Within r²SCAN+rVV10, NbCs2At2Br4 (I4/mmm) is found to have a ρ of 5.30 g/cm3 and a ΔHf (incl. SOC) of -1.322 eV atom⁻¹.